{"compound": "UPtIn", "space_group": "P-62m", "method": "LDA", "DOS near E_F (about ±0.2 eV) [states/eV per atom]": 2.200, "spin polarization P close to the Fermi level [%]": 80.98, "highest spin magnetic moment among all atomic sites [μ_B]": 1.837}
{"compound": "Cu4CoTa", "space_group": "F-43m, no. 216", "method": "SCAN+rVV10", "DOS near E_F (about ±0.2 eV) [states/eV per atom]": 0.369}
{"compound": "MnS2", "space_group": "P63mc", "system": "-3.6% biaxial strain in the (0001) plane, other dimensions held", "method": "r2SCAN+rVV10", "DOS near E_F (about ±0.2 eV) [states/eV per atom]": 0.155, "spin polarization P close to the Fermi level [%]": -18.58, "highest spin magnetic moment among all atomic sites [μ_B]": 3.018, "average in-plane stress (σ_xx + σ_yy)/2 (tensile > 0) [GPa]": -6.949, "lab value": "unstrained MnS2 (Pa-3): ordered moment 5 μB (for Mn, 4.2 K)"}
{"compound": "NiO2", "space_group": "Fm-3m, no. 225", "method": "LDA", "DOS near E_F (about ±0.2 eV) [states/eV per atom]": 0.762, "mean Fermi velocity ⟨v_F⟩ [10⁵ m/s]": 2.654}
{"compound": "Ca3In2Ge4", "space_group": "C2/m", "method": "GGA-PBEsol", "DOS near E_F (about ±0.2 eV) [states/eV per atom]": 0.253}
{"compound": "Zn7Ni", "space_group": "Fm-3m, no. 225", "system": "-2.4% biaxial strain in the (111) plane", "method": "r²SCAN", "DOS near E_F (about ±0.2 eV) [states/eV per atom]": 0.254, "strain energy [meV per atom]": 12.10, "average in-plane stress (σ_xx + σ_yy)/2 (tensile > 0) [GPa]": -5.914}
{"compound": "Co2Ta", "space_group": "Fd-3m, no. 227", "method": "HSEsol", "DOS near E_F (about ±0.2 eV) [states/eV per atom]": 1.029, "spin polarization P close to the Fermi level [%]": 0.78, "highest spin magnetic moment among all atomic sites [μ_B]": 1.724}
{"compound": "PdTa4", "space_group": "Fmmm, no. 69", "method": "LDA", "DOS near E_F (about ±0.2 eV) [states/eV per atom]": 1.071}
{"compound": "MoCl3", "space_group": "Pm-3m", "method": "GGA-PBEsol", "remark": "doubtful: a missing or small moment may come from starting with too little spin, or none", "DOS near E_F (about ±0.2 eV) [states/eV per atom]": 1.147, "mean Fermi velocity ⟨v_F⟩ [10⁵ m/s]": 4.051}
{"compound": "PbAlTi4C2", "space_group": "P-6m2, no. 187", "method": "r²SCAN", "DOS near E_F (about ±0.2 eV) [states/eV per atom]": 0.335}
{"compound": "Co2RhIrHf4", "space_group": "Amm2, no. 38", "method": "r²SCAN", "DOS near E_F (about ±0.2 eV) [states/eV per atom]": 0.422}
{"compound": "Rb2NbBr4I2", "space_group": "I4/mmm", "method": "LDA", "DOS near E_F (about ±0.2 eV) [states/eV per atom]": 1.048}